We ran r²SCAN+rVV10 on Sr2GeSe2S2 (Ama2) and found that its Ge–S nearest-neighbor distance is 2.22 Å, its Ge–Se nearest-neighbor distance is 2.36 Å and its Sr–S nearest-neighbor distance is 2.87 Å.
When CuMg2O3 (C2/m, #12) is calculated with DFT (r2SCAN), the Cu–O nearest-neighbor distance is 1.98 Å and the Mg–O nearest-neighbor distance is 2.03 Å.